First-principles data

Compound  Space group  Case  Functional  Remark  Result
monoclinic Ga1 In1 O4 Zn1  P2/m  (O_i–Mg_Zn) defect complex, with its cations ordered, in its lowest form at each charge  r2SCAN meta-GGA  the supercell may bias an open shell's anisotropy; not checked against measurements  strain derivative of the defect formation energy, dE_f/dε, for biaxial tension in the (001) plane, q = +1, EF at the VBM -19 meV/%; dE_f/dε (uniaxial stress ∥ [100], tensile ε > 0, q = +1, EF = E_VBM) -17 meV/%
α-Al2O3  -  (H_i–N_O) defect complex, in its lowest form at each charge  HSEsol  the supercell may bias an open shell's anisotropy; not checked against measurements  strain derivative of the defect formation energy, dE_f/dε, for biaxial tension in the (001) plane, q = +1, EF at the VBM 34 meV/%; lowest slope of formation energy vs. tensile strain among defect orientations, uniaxial stress along [100], charge +1, Fermi level at the valence band maximum -11 meV/%; formation energy change per unit tensile strain under [100] uniaxial stress, highest value over orientations, q = +1, EF at the valence band maximum 26 meV/%